Calculated properties

r²SCAN on HSE06 geometries predicts that Mg replacing Sn in rutile SnO2 [P4_2/mnm, No. 136] (charge +1, spin 3/2, about Cs symmetry, nucleus: Sn with 6 O at 2.01 to 2.16 Å, 2.16 Å from the atom with the most spin, mean of 2 alike) (remark: a lower, rearranged state exists; the ground state is unsure) has a net spin on the atom (in its Voronoi cell) of -0.008 electrons.
r²SCAN+rVV10 gives the reaction Mo(MeCp)(CO)2(NO) → Mo(MeCp)(CO)2* + NO* (Mo(MeCp)(CO)2(NO) = dicarbonyl(methylcyclopentadienyl)(nitrosyl)molybdenum) on bare C54-phase TiSi2(001) (1.57 nm² supercell) (remark: this method missed its lab check on barriers; from a constrained structure, not a true saddle; the adsorbed molecule has a nearly broken bond; the slab has a lower form) an activation barrier (from the adsorbed state) of 0.31 eV.
CCSD(T)//ωB97X-D3(BJ) predicts that the gas-phase ion-pair formation e⁻ + Et2S2 → CH3CH2SS⁻ + C2H5⁺ + e⁻ (parent molecule: diethyl disulfide) (remark: not checked against measurements) has a thermochemical threshold energy at 0 K of 8.81 eV.
HSE06 on r²SCAN geometries gives Tl-doped Ge (Fd-3m, 6.8×10²⁰ cm⁻³, 1.56 at.% substitutional Tl) (periodic arrangement of neutral dopant atoms, undoped bulk r2SCAN cell dimensions, without spin-orbit coupling, E_CBM evaluated at L) (remark: not checked against measurements) a shift of the valence band edge on doping (aligned at the host's cores) of 0.179 eV, a spectral weight kept by the valence band edge of 91 %, a share of the valence band edge on Tl of 4.3 %, a shift of the conduction band edge on doping (aligned at the host's cores) of 0.050 eV, a spectral weight kept by the conduction band edge of 96 % and a share of the conduction band edge on Tl of 0.7 %.
scalar-relativistic r²SCAN gives an isolated pair of neutral Os atoms (lowest electronic state found) a highest occupied orbital energy (1 Å apart) of -4.32 eV, a highest occupied orbital energy (1.1 Å apart) of -4.46 eV, a highest occupied orbital energy (1.2 Å apart) of -4.17 eV, a highest occupied orbital energy (1.3 Å apart) of -3.05 eV, a highest occupied orbital energy (1.4 Å apart) of -3.24 eV and a highest occupied orbital energy (1.5 Å apart) of -3.40 eV.
r²SCAN+rVV10 gives a Ga atom (in CH3Ga; bonded to C, and to 2 O of the surface) of the adsorbed product of the step O-H* + O-GaMe2* → (O)2GaMe* + CH4 (earlier: GaMe3 binds at O-H and loses Me as CH4) on amorphous SiO2 surface with OH at an areal density of 4.1 nm⁻² (surface coverage 0.69 nm⁻²) (remark: one small patch, and a learned potential made the glass; the surface is metastable, as it has a lower form; the product may have lower forms) a bond length Ga-C of 1.92 Å, a shortest bond length Ga-O (to the surface) of 1.76 Å, a longest bond length Ga-O (to the surface) of 1.78 Å and a height above the adsorbate-free surface's top heavy atom of -0.7 Å.
transition-state theory on r²SCAN+rVV10 gives the reaction OMe* → O* + CH3* (ligand's decomposition on a metal; following MeOH → OMe* + H) on clean Ru(0001) (1.01 nm² surface cell) a log10 of the rate constant of crossing the barrier in s⁻¹ (100 °C) of -4.2, a log10 of the rate constant of crossing the barrier in s⁻¹ (200 °C) of -0.5, a log10 of the rate constant of crossing the barrier in s⁻¹ (300 °C) of 1.9 and a log10 of the rate constant of crossing the barrier in s⁻¹ (400 °C) of 3.5.
PBE0-D3(BJ)/SMD//B3LYP-D4 gives the Si–Ge bond-breaking step for Si(OSiH3)3-GeH3 + OH⁻ in aqueous solution (cluster model of the SiGe underlying the native oxide) (with 3 extra explicit water molecules and 1 M etchant, via an associative route) (remark: this method missed its lab check; ωB97M-V's barriers for Ge and SiGe are far above those from measured etch rates) a Gibbs energy barrier at 25 °C (largest rise from the reactants or any minimum reached first) of 51.3 kJ/mol and a log10 of the Eyring rate per bond in s⁻¹ (25 °C, 1 mol/L of etchant) of 3.8.
ωB97X-D3(BJ) predicts that the gas-phase reaction HfCpCl3 + Si(NH2)4 → Hf(NH2)Cl3 + Si(NH2)3(cyclo[CHCHCHCHCH]) (second reactant: a molecular model of an amino group; surface modeled: silicon nitride) (remark: another of the model's groups binds in the highest saddle, which may lie too low) has a transition-state entropy at 298 K and 1 bar (relative to the separated reactants, singlet path, step 2 of 2) of -190.6 J/(mol K) and a zero-point contribution to the transition-state enthalpy (relative to the separated reactants, singlet path, step 2 of 2) of 0.4 kJ/mol.
r²SCAN+rVV10 predicts that a top Al atom (originally bonded to 2 O and 2 F) carrying 1 CH3 (the surface has 1 F fewer) on a-Al2O3 with an areal fluorine density of 7.2×10¹⁴ cm⁻² (1.11 nm² surface cell) (remark: one patch of a glass that a learned potential made; the surface is metastable, as it has a lower form) has a Bader charge of the Al atom of 2.52 e, a total Bader charge of the ligands of -0.74 e, an outward displacement of the Al atom of 0.07 Å, a length of the Al atom's shortest bond to the surface of 1.78 Å and a number of the Al atom's remaining bonds to the surface of 3.
ωB97M-V//ωB97X-D3(BJ) predicts that the dissociation of IrOCl⁻ into IrCl and O⁻ in the gas phase (remark: not checked against measurements; unsure, as CCSD(T) disagrees; a ground state's spin is unsure) has a dissociation energy at 0 K of 6.15 eV.
RPBE//rev-vdW-DF2 predicts that H atom transfer from adsorbed CH3CH(CH3)NCHC to the Si-terminated CoSi2(111) surface, leaving CH3C(CH3)NCHC* has an activation barrier from the adsorbed reactant of 1.47 eV.
harmonic transition-state theory on r²SCAN+rVV10//rev-vdW-DF2 gives bond cleavage in Mo(NH)Cl4* yielding Mo(NH)Cl3* and Cl* on the Mo/N-terminated (001) facet of β-phase Mo2N (remark: the same calculation in rev-vdW-DF2 missed its lab check on barriers; the program warned about an electronic state) a log10 of the backward rate constant in s⁻¹ (300 °C, per site at unit coverages) of 3.9.
r²SCAN+rVV10 gives wurtzite GaN with Sb on 33.3% of the cation sites (stress-free, one quasi-random Ga32Sb16N48 cell) a density of 6.402 g/cm³, an effective polar phonon frequency (perpendicular to c) of 381 cm-1 and an effective polar phonon frequency (along c) of 306 cm-1.
PBE0-D3(BJ) predicts that the gas-phase reaction B(OtBu)3 + NH3 → B(NH2)(OtBu)2 + tBuOH (remark: not checked against measurements; the barrier from the reactants' complex may be much higher) has an activation enthalpy at 298 K (one step, from separated reactants) of 104.0 kJ/mol and an activation entropy at 298 K and 1 bar (one step, from separated reactants) of -158 J/(mol K).
DFT-HSE06 predicts that Ge replacing Y in orthorhombic YF3 [Pnma, No. 62] (remark: the host's gap may be too narrow; this method missed its lab check) has a transition level above valence band (+1/-1) of 4.52 eV, a transition level below conduction band (+1/-1) of 5.74 eV, a transition level above valence band (-1/-2) of 8.61 eV and a transition level below conduction band (-1/-2) of 1.66 eV.
r²SCAN+rVV10//rev-vdW-DF2 gives the reaction (EtCp)* → cyclo[C(CHCH3)CHCHCHCH]* + H* on Al/Ni-terminated NiAl(110) (remark: the same calculation in rev-vdW-DF2 missed its lab check) an activation barrier from the adsorbed reactant of 0.82 eV.
PBEsol (partly with r²SCAN force constants) + T-matrix and Boltzmann transport gives Se on N's site in wurtzite AlN [P63mc] (charge +1, no free-carrier scattering, 1e20 defects/cm³, averaged over directions) (remark: the same calculation in r2SCAN missed its lab check on dopants that give free carriers; the defect's scattering is probably a little low) a lattice thermal conductivity at 300 K (free paths limited by boundaries to 20 nm) of 26.2 W/(m K), a lattice thermal conductivity at 300 K (free paths limited by boundaries to 100 nm) of 50.7 W/(m K) and a lattice thermal conductivity at 300 K (free paths limited by boundaries to 1000 nm) of 77.4 W/(m K).
PBEsol on r²SCAN geometries gives the extrinsic-type stacking fault on the (0001) plane of CdSe [P6_3mc, No. 186] a step in an electron's potential energy across the fault (going towards the cation face) of -0.066 eV.
harmonic transition-state theory on r²SCAN+rVV10//rev-vdW-DF2 predicts that the chlorination of Al(CH3)2* to Al(CH3)2Cl* by adsorbed scandocene chloride leaving Cp2Sc* on the Al/Sc-terminated (111) face of Al3Sc (remark: the same calculation in rev-vdW-DF2 missed its lab check on barriers; the saddle is only one stage's, and another may be higher; DFT didn't follow the whole path) has a log10 of the forward rate constant in s⁻¹ (200 °C, per site at unit coverages) of 6.8, a log10 of the forward rate constant in s⁻¹ (300 °C, per site at unit coverages) of 7.7, a log10 of the forward rate constant in s⁻¹ (400 °C, per site at unit coverages) of 8.4 and a log10 of the backward rate constant in s⁻¹ (300 °C, per site at unit coverages) of 9.3.
DFT-HSE06 gives BaPdSb2 [Cmcm] (r2SCAN structure, axes a < c < b) (remark: without dispersion, so weakly bound layers or chains may lie too far apart) a mean Fermi velocity of 8.05 ×10⁵ m/s.
CCSD(T)//ωB97X-D3(BJ) gives the reaction PO2Cl(g) + e⁻ → PO2(g) + Cl⁻(g) (remark: not checked against measurements) a thermochemical threshold energy at 0 K of -0.09 eV.
r²SCAN + Boltzmann transport with a constant mean free path gives Nb5GaSn2 [I4/mcm, No. 140] (r2SCAN-relaxed structure) (remark: not checked against measurements) a transverse orbital magnetoresistance Δρ/ρ (averaged over three axes, with field times mean free path at 100 T nm) of 4.6 %, a transverse orbital magnetoresistance Δρ/ρ (averaged over three axes, with field times mean free path at 1000 T nm) of 78 %, a longitudinal orbital magnetoresistance Δρ/ρ (averaged over three axes, with field times mean free path at 100 T nm) of 2.2 % and a longitudinal orbital magnetoresistance Δρ/ρ (averaged over three axes, with field times mean free path at 1000 T nm) of 23 %.
rev-vdW-DF2 gives an adlayer of atomic Si on Si-terminated MnP-type RhSi(011) (axes b < a < c) (1.58 nm² cell) (remark: lies above a mixture of thinner and denser layers in rev-vdW-DF2) a work function (5.1 per nm²) of 4.71 eV and a mean Bader charge per adsorbate (5.1 per nm²) of 0.27 e.